Simulation summary

MACE-MPA-0 (machine-learned potential) gives Sc3TiN4 [Cmmm] a bulk modulus of 219 GPa.